Calculated properties

crystal & symmetry & system & theory & result \\
\hline
Mg$_6$Pt$_5$Au & P2/m, no. 10 & - & PBEsol & DOS within ~0.4 eV of E$_F$ 0.238 states/eV per atom \\
ScPtAl & Pnma & neutral Al interstitial, 24-atom cell & AM05 & DOS within ~0.4 eV of E$_F$ 0.526 states/eV per atom \\
Y$_3$N$_2$ & R-3m, no. 166 & $\mathrm{V_{Y}}^{0}$ (3-fold site), 35-atom simulation cell & LDA & DOS within ~0.4 eV of E$_F$ 0.576 states/eV per atom \\
FeAl3Si2 & Pbcn & Ge substituting for Si, 1 in 8 & HSE06 & DOS within ~0.4 eV of E$_F$ 0.206 states/eV per atom \\
SrSi2 & R-3m & neutral H interstitial, 24-atom cell & mBEEF & DOS within ~0.4 eV of E$_F$ 0.194 states/eV per atom \\
In$_2$PSb & P-3m1, no. 164 & $\mathrm{In_{P}}^{0}$ (site 2 of 2), 36-atom simulation cell & r2SCAN & DOS within ~0.4 eV of E$_F$ 0.420 states/eV per atom \\
Mo$_2$Cr$_2$CN$_3$ & P3m1, no. 156 & - & PBEsol & DOS within ~0.4 eV of E$_F$ 0.473 states/eV per atom \\
TiMo$_3$Se$_3$Te$_5$ & P1, no. 1 & $\mathrm{Sb_{Se}}$ (next to 1 Mo and 2 Ti), 1 of 6 replaced & r²SCAN+rVV10 & DOS within ~0.4 eV of E$_F$ 0.466 states/eV per atom \\
Mg$_3$La$_3$PdAu$_2$ & P31m, no. 157 & - & HSE06 & DOS within ~0.4 eV of E$_F$ 0.704 states/eV per atom \\
PdNi4In & F-43m & Cu substituting for Ni, 6.25% Cu & BEEF-vdW & DOS within ~0.4 eV of E$_F$ 1.105 states/eV per atom \\
Fe$_7$Ni & R-3m, no. 166 & - & r²SCAN+rVV10 & DOS within ~0.4 eV of E$_F$ 0.567 states/eV per atom; spin polarisation in the vicinity of the Fermi level -51.25 %; highest spin moment of any atom 2.959 μB \\
La$_2$Pt$_3$Ga$_4$Al & P-4m2, no. 115 & - & PBEsol & DOS within ~0.4 eV of E$_F$ 0.576 states/eV per atom \\
Ti$_3$IrRhIn$_3$ & P3, no. 143 & - & HSEsol & DOS within ~0.4 eV of E$_F$ 0.304 states/eV per atom \\
Pt$_9$AlSn$_2$ & P4/mmm, no. 123 & $\mathrm{V_{Pt}}^{0}$ (site 3 of 4), 24-atom simulation cell & rev-vdW-DF2 & DOS within ~0.4 eV of E$_F$ 0.439 states/eV per atom \\
SrRhAs & P6$_3$/mmc, no. 194 & - & SCAN & DOS within ~0.4 eV of E$_F$ 0.743 states/eV per atom \\
CuAl2-type CuIn$_2$ & - & - & HSE06 & DOS within ~0.4 eV of E$_F$ 0.302 states/eV per atom \\
CaMgZn$_2$Al$_2$ & P-3m1, no. 164 & $\mathrm{V_{Mg}}^{0}$, 36-atom simulation cell & r2SCAN & DOS within ~0.4 eV of E$_F$ 0.374 states/eV per atom \\
Nb$_2$TiSiC$_4$ & P3m1, no. 156 & $\mathrm{V_{C}}^{0}$ (next to 4 Nb), 32-atom simulation cell & revTPSS & DOS within ~0.4 eV of E$_F$ 0.363 states/eV per atom \\
Sn$_2$HgS$_3$ & I4/mmm, no. 139 & - & HSE06 & DOS within ~0.4 eV of E$_F$ 0.219 states/eV per atom \\
Sr$_2$Pt$_3$AuGe$_4$ & P-4m2, no. 115 & - & HSE06 & DOS within ~0.4 eV of E$_F$ 0.344 states/eV per atom \\
PdNb$_2$S$_6$ & C2/m, no. 12 & $\mathrm{V_{Nb}}^{0}$, 27-atom simulation cell & r2SCAN & DOS within ~0.4 eV of E$_F$ 0.221 states/eV per atom \\
Ti$_4$ZnN$_3$ & P6$_3$/mmc, no. 194 & $\mathrm{Al_{Zn}}$, x_Al = 25% & HSE06 & DOS within ~0.4 eV of E$_F$ 0.312 states/eV per atom \\
Au$_2$CuGa$_2$ & Fmm2, no. 42 & - & HSE06 & DOS within ~0.4 eV of E$_F$ 0.258 states/eV per atom \\
MgMo$_2$Si$_2$ & P4/mbm, no. 127 & - & LDA & DOS within ~0.4 eV of E$_F$ 0.261 states/eV per atom \\
BaSrMg2In6 & C222 & - & r2SCAN & DOS within ~0.4 eV of E$_F$ 0.277 states/eV per atom; VRH shear modulus G 28.83 GPa; VRH Young's modulus 70.06 GPa; mixing energy relative to SrMgIn$_3$ and BaMgIn$_3$ in the I-4m2 structure 2.592 meV per atom; Poisson's ratio ν$_H$ in the Hill approximation 0.215; polycrystalline P-wave velocity 3.779 km s⁻¹ \\
In3NPSb & Cm & neutral P-on-N antisite (site 2 of 2), 36-atom cell & PBEsol & DOS within ~0.4 eV of E$_F$ 0.140 states/eV per atom \\
ZnAl$_5$ & P2/m, no. 10 & - & r2SCAN & DOS within ~0.4 eV of E$_F$ 0.333 states/eV per atom \\
Hf3Sn5B4N4 & Cm & - & PBEsol & DOS within ~0.4 eV of E$_F$ 0.314 states/eV per atom \\
ScRhAu$_2$ & P4/mmm, no. 123 & $\mathrm{Zr_{Sc}}$, 1 of 8 replaced & HSE06 & DOS within ~0.4 eV of E$_F$ 0.181 states/eV per atom \\
Mg3HfAu4 & P4/mmm & - & mBEEF & DOS within ~0.4 eV of E$_F$ 0.436 states/eV per atom \\
Ba$_2$AuSb & P4/mmm, no. 123 & - & r²SCAN+SOC & DOS within ~0.4 eV of E$_F$ 0.337 states/eV per atom \\
Sr$_2$PtZn$_3$Ga$_4$ & C222, no. 21 & $\mathrm{Al_{Zn}}$ (5-fold site), 1 of 9 replaced & PBEsol & DOS within ~0.4 eV of E$_F$ 0.426 states/eV per atom \\